Computed values

Mo(110) with adsorbed MoOI2 was studied in r2SCAN+rVV10//rev-vdW-DF2 (remark: the same calculation in rev-vdW-DF2 missed its lab check on binding energies; some starts fell apart, so it may be short-lived), where its harmonic-oscillator adsorption free energy at 10 Pa, 200 °C equals -5.00 eV, its harmonic-oscillator adsorption free energy at 10 Pa, 300 °C equals -4.69 eV and its harmonic-oscillator adsorption free energy at 10 Pa, 400 °C equals -4.38 eV.
Within rev-vdW-DF2, Al(CH3)2F adsorbed on Al-terminated Al3Ti(110) (remark: this method missed its lab check on binding energies; some starts fell apart, so it may be short-lived) is found to have a harmonic-oscillator adsorption free energy at 10 Pa, 200 °C of 0.00 eV, a harmonic-oscillator adsorption free energy at 10 Pa, 300 °C of 0.27 eV and a harmonic-oscillator adsorption free energy at 10 Pa, 400 °C of 0.54 eV.